First-principles data

formula, space group, case, functional, result
RbPtO6I, #149, -, WC, energy of formation -0.81 eV per atom
Cu2TiP2, #164, fixed Cu2HfP2 cell, LDA, density of states within about 0.2 eV of the Fermi level 0.223 states/eV per atom